Calculated properties

According to rev-vdW-DF2, single Se vacancy in a freestanding GaSe monolayer (remark: such values missed their lab check) has a transition level above valence band (+2/+1) of -0.42 eV, a transition level below conduction band (+2/+1) of 2.28 eV, a transition level relative to the vacuum level (+2/+1) of -6.43 eV, a transition level above valence band (+1/0) of 0.00 eV, a transition level below conduction band (+1/0) of 1.87 eV and a transition level relative to the vacuum level (+1/0) of -6.02 eV.

At the PBEsol on r2SCAN+rVV10 geometries level, a freestanding (100)-oriented film of TiO2 in the α-PbO2 structure (Pbcn, 6 cation layers thick) (indices based on a 4.5 × 5.5 × 4.9 Å unit cell, bare surfaces) (remark: not checked against measurements; these methods wrongly put other TiO2 phases below rutile) shows an energy relative to the bulk rutile (P42/mnm) phase of 340.0 meV per cation and an energy of the crystal that it was cut from relative to the bulk rutile (P42/mnm) phase of -23.0 meV per cation.

According to r2SCAN molecular dynamics, one impact of a neutral 4 eV Xe atom on bare Pt(111) (incident at 45° from the normal, on a line that passes 1.84 Å from Pt at the top and 1.91 Å from Pt at the top, slab at 0 K, depths below the host's highest atom, negative above it) (remark: one trajectory, not a mean) has a kinetic energy of the slab (at 1.3 fs) of 0.00 eV, a kinetic energy of the slab (at 27.2 fs) of 0.00 eV, a kinetic energy of the slab (at 53.7 fs) of 0.00 eV, a kinetic energy of the slab (at 80.2 fs) of 0.00 eV, a kinetic energy of the slab (at 107.4 fs) of 0.01 eV and a kinetic energy of the slab (at 136.7 fs) of 0.16 eV.

According to scalar-relativistic CCSD(T), the K + Os system (two neutral atoms in free space) (energies in the center-of-mass system, classical scattering by the repulsive branch of the lowest state identified) (remark: not checked against measurements) has a momentum-transfer cross section (at 100 eV) of 4.20 Å², a momentum-transfer cross section (at 300 eV) of 2.64 Å² and a momentum-transfer cross section (at 1000 eV) of 1.46 Å².

At the HSE06 on r2SCAN geometries level, an In atom (bonded to 6 O at 2.14 to 2.32 Å) in indium zinc oxide (amorphous, 1 In per 1 Zn) (sample 1, generated by quenching, no defect introduced) (remark: such values missed their lab check, which had only other elements; a learned potential made the glass) shows a quadrupole coupling C_Q of ¹¹⁵In of 25 MHz.

At the r2SCAN on HSE06 geometries level, P on O's site in β-Ga2O3 [C2/m] (charge 0, spin 1/2, on the O site with 3 Ga at a mean 1.91 Å, about Cs symmetry, nucleus: Ga with 5 O at 1.95 to 2.18 Å and 1 P at 2.27 Å, 2.27 Å from the atom with the most spin, mean of 2 alike) (remark: this charge is never the stable one; the isotropic part lacks core polarization; in a test radical the isotropic part was over 25% off the all-electron value) shows an isotropic ⁶⁹Ga hyperfine coupling a of 24.4 MHz and an axial ⁶⁹Ga hyperfine coupling b (A∥ = a + 2b) of 5.30 MHz.

According to HSE06 on r2SCAN+rVV10 geometries, wurtzite AlN with 16.7% Mg and 8.33% Ta on the cation sublattice ((0001) epitaxial film, +1% biaxial strain, alloy modeled by one Al36Mg8Ta4N48 SQS, polarization reversal of 48 formula units along the lowest path found without constraints) (remark: not checked against measurements) has a switching barrier of 75.3 meV per formula unit.

At the optB88-vdW//rev-vdW-DF2 level, AlH3(N(CH3)3)(ads) on Co(0001) (remark: the same calculation in rev-vdW-DF2 missed its lab check) shows an adsorption energy (negative if bound) of -2.74 eV and a formation energy (against Al(s), CH4(g), NH3(g) and H2(g)) of -0.36 eV.

According to PBEsol on r2SCAN geometries, one impact of a neutral 8 eV He atom on W(100) without adsorbates (incident along the normal, on a line that passes 0.70 Å from W at the top and 1.57 Å from W 1.5 Å below the top, slab at 0 K, at the moment of the greatest force on the projectile) (remark: not checked against measurements; one trajectory, not a mean) has a potential energy (relative to the slab at rest and the projectile far away) of 5.68 eV.

At the ωB97M-V//r2SCAN+rVV10 level, NF3 adsorbed on bare bixbyite-structured Y2O3(111) (molecular adsorption, coverage 0.52 nm⁻²) (remark: not checked against measurements; at best metastable, as a reacted form is lower in r2SCAN+rVV10) shows an adsorption energy (negative if bound) of -0.47 eV.

According to r2SCAN+rVV10, nonpolar orthorhombic Pbcn Hf0.5Zr0.5O2 co-doped with 3.12% Al on the cation sublattice and 1.56% F on the anion sublattice (fully relaxed, single Zr16Hf15AlO63F SQS) (remark: not checked against measurements) has an energy relative to the polar Pca21 phase of 75.9 meV per formula unit.

At the HSE06 on r2SCAN+rVV10 geometries level, tetragonal (P42/nmc) ZrO2 with La on 12.5% of the cation sites and compensating vacancies on 3.12% of the O sites, with the dopants filling adjacent cation planes in turn, normal to the polar phase's a axis (no external stress, supercell composition Zr28La4O62) (remark: the same calculation in r2SCAN+rVV10 missed its lab check; a more distorted form of the stress-free polar phase is lower; the tetragonal cell is distorted, and is tetragonal only on average) shows an energy relative to the polar Pca21 phase of -49.3 meV per formula unit.